First-principles data

CaLaFeWO₆ (P1, #1)
functional: r2SCAN+U
theoretical density: 6.84 g/cc
formation energy with respect to competing phases: 51 meV per atom

AlB2-type MgB2 (P6/mmm)
functional: r2SCAN
theoretical density: 2.66 g/cc
formation energy with respect to competing phases: -29 meV per atom
E_coh: 4.88 eV atom⁻¹
density of states at the Fermi energy: 0.22 per eV per atom
measured: density = 2.57 g/cm³ (hexagonal, 298 K), cohesive energy = 323.3 kcal/mol, or 4.673 eV per atom (derived from the formation enthalpy)

Y2Cu2In (P4/mbm)
functional: r2SCAN
theoretical density: 6.61 g/cc
formation energy with respect to competing phases: -24 meV per atom
E_coh: 4.12 eV atom⁻¹
density of states at the Fermi energy: 0.80 per eV per atom

Zr₅Rh₂In₄ (Pbam, #55)
functional: r2SCAN
theoretical density: 8.23 g/cc
formation energy with respect to competing phases: -37 meV per atom
E_coh: 5.09 eV atom⁻¹
density of states at the Fermi energy: 0.27 per eV per atom

Nb₂Te₂S (P2₁/m, #11)
functional: r2SCAN
theoretical density: 6.80 g/cc
formation energy with respect to competing phases: 37 meV per atom
E_coh: 4.85 eV atom⁻¹
density of states at the Fermi energy: 0.37 per eV per atom

WPt2 (Immm)
functional: r2SCAN
theoretical density: 20.97 g/cc
formation energy with respect to competing phases: -76 meV per atom
E_coh: 6.78 eV atom⁻¹
density of states at the Fermi energy: 0.55 per eV per atom

Ag16PdSn7Te16Se8 (Pm)
functional: r2SCAN+rVV10
theoretical density: 6.09 g/cc
formation energy with respect to competing phases: 88 meV per atom
E_coh: 3.07 eV atom⁻¹
density of states at the Fermi energy: 0.11 per eV per atom

Rh₆ZnIn₅ (Cmmm, #65)
functional: r2SCAN
theoretical density: 10.92 g/cc
formation energy with respect to competing phases: -5 meV per atom
E_coh: 4.36 eV atom⁻¹
density of states at the Fermi energy: 0.21 per eV per atom

Zr₂Ag (I4/mmm, #139)
functional: r2SCAN+rVV10
theoretical density: 7.63 g/cc
formation energy with respect to competing phases: -13 meV per atom
E_coh: 5.14 eV atom⁻¹
density of states at the Fermi energy: 0.52 per eV per atom

ordered MgSn₀.₅Si₀.₅As₂ (I4̄, #82)
functional: r2SCAN+rVV10
theoretical density: 4.07 g/cc
formation energy with respect to competing phases: 3 meV per atom
E_coh: 3.42 eV atom⁻¹

Sc₂SiS (Cmcm, #63)
functional: r2SCAN
theoretical density: 3.48 g/cc
formation energy with respect to competing phases: 0 meV per atom
E_coh: 5.42 eV atom⁻¹
density of states at the Fermi energy: 0.44 per eV per atom

Ta₅N₆ (P6₃/mcm, #193)
functional: PBEsol
theoretical density: 13.73 g/cc
density of states at the Fermi energy: 0.36 per eV per atom